DFT results

[r²SCAN on HSE06 geometries] HfZrO4 [Pc], hydrogen-lanthanum pair (H(i)–La(Zr)), polar orthorhombic phase, Hf and Zr in alternate (001) planes, charge -1, spin 1/2, about C1 symmetry, nucleus: Hf with 7 O at 2.04 to 2.25 Å, 3.46 Å from the atom with the most spin (remark: this charge is never the stable one): net spin within the atom's Voronoi cell = 0.011 electrons
[r²SCAN on HSE06 geometries] Si-I, zinc-selenium pair (Zn(Si)–Se(Si)), charge +1, spin 1/2, about Cs symmetry, nucleus: Se with 3 Si at 2.44 to 2.45 Å and 1 Zn at 2.62 Å, part of the defect, 3.99 Å from the atom with the most spin (remark: probably depends on the cell's size): net spin within the atom's Voronoi cell = 0.005 electrons
[r²SCAN on HSE06 geometries] alpha-Al2O3, niobium replacing aluminum (Nb(Al)), charge 0, spin 1, about C3 symmetry, nucleus: Nb with 6 O at 2.04 to 2.13 Å, part of the defect and with the most spin: net spin within the atom's Voronoi cell = 1.496 electrons
[DD-PBE0 on HSE06 geometries] m-HfO2, tungsten-barium pair (W(Hf)–Ba(Hf)), charge +1, spin 1/2, about C1 symmetry, nucleus: Hf with 8 O at 2.02 to 2.88 Å, 2.17 Å from the atom with the most spin (remark: a lower, rearranged state exists): net spin within the atom's Voronoi cell = -0.007 electrons
[PBEsol on HSE06 geometries] 4H-SiC [P63mc], Be on Si's site next to N on C's site, 4H polytype, charge 0, spin 1/2, on the hexagonal site of C and the hexagonal site of Si, about Cs symmetry, nucleus: Si with 4 C at 1.86 to 1.89 Å, 1.86 Å from the atom with the most spin: net spin within the atom's Voronoi cell = 0.005 electrons
[DD-PBE0 on HSE06 geometries] zinc blende InP, silicon replacing phosphorus (Si(P)), charge 0, spin 1/2, about Cs symmetry, nucleus: P with 4 In at 2.56 to 2.57 Å, 4.2 Å from the atom with the most spin, mean of 2 alike (remark: sensitive to the k-mesh): net spin within the atom's Voronoi cell = 0.052 electrons
[HSE06 hybrid DFT] baddeleyite (ZrO2), tantalum-calcium pair (Ta(Zr)–Ca(Zr)), charge -2, spin 1/2, about C1 symmetry, nucleus: Ta with 7 O at 1.97 to 2.25 Å, part of the defect and with the most spin: net spin within the atom's Voronoi cell = 0.640 electrons, PAW-sphere s spin population of the atom = 0.077 electrons, PAW-sphere p spin population of the atom = 0.001 electrons, d-projected spin magnetization within the atom's PAW sphere = 0.634 electrons, atomic f spin population ρf (PAW sphere) = 0.001 electrons
[HSE06 hybrid DFT] sinoite (Si2N2O), nitrogen-carbon pair (N(O)–C(N)), charge -1, spin 1/2, about C1 symmetry, nucleus: Si with 4 N at 1.62 to 1.77 Å, 4.38 Å from the atom with the most spin: net spin within the atom's Voronoi cell = 0.009 electrons, PAW-sphere s spin population of the atom = 0.003 electrons, PAW-sphere p spin population of the atom = 0.005 electrons, d-projected spin magnetization within the atom's PAW sphere = 0.002 electrons
[HSE06 hybrid DFT] hexagonal La2O3 [P-3m1], Sn on La's site, charge -2, spin 1/2, about C1 symmetry, nucleus: La with 7 O at 2.34 to 3.05 Å, 3.67 Å from the atom with the most spin (remark: this charge is never the stable one): net spin within the atom's Voronoi cell = 0.047 electrons, PAW-sphere s spin population of the atom = 0.001 electrons, PAW-sphere p spin population of the atom = 0.002 electrons, d-projected spin magnetization within the atom's PAW sphere = 0.012 electrons, atomic f spin population ρf (PAW sphere) = 0.005 electrons
[r²SCAN on HSE06 geometries] beta-Si3N4, silicon-carbon pair (Si(N)–C(N)), charge +1, spin 1/2, on the N site with 3 Si at a mean 1.73 Å and the N site with 3 Si at a mean 1.73 Å, about C1 symmetry, nucleus: Si with 3 N at 1.69 to 1.70 Å and 1 Si at 2.32 Å, 2.32 Å from the atom with the most spin (remark: this charge is never the stable one): net spin within the atom's Voronoi cell = 0.167 electrons
[DD-PBE0 on HSE06 geometries] diamond-cubic Ge [Fd-3m], Au on Ge's site, at the measured lattice, charge 0, spin 1/2, about Cs symmetry, nucleus: Ge with 4 Ge at 2.44 to 2.45 Å, 4.0 Å from the atom with the most spin, mean of 2 alike (remark: sensitive to the k-mesh): net spin within the atom's Voronoi cell = 0.015 electrons